DFT results

2H-AlN, nearest-neighbor Hᵢ–Y_Al pair, charge 0, spin 1/2, about Cs symmetry, nucleus: Al with 4 N at 1.87 to 1.89 Å, 4.08 Å from the atom with the most spin by DD-PBE0 on HSE06 geometries (remark: this charge is never the stable one) → ²⁷Al quadrupolar coupling constant -1.81 MHz, atomic spin population (Voronoi partitioning) 0.006 electrons